Computed values

[r2SCAN] MgZnSiGeP4 (space group I-4): elastic Debye temperature = 452.9 K
[PET-MAD-S 1.6 (machine-learned potential)] ScCu3Ag2 (space group R3m): elastic Debye temperature = 301.5 K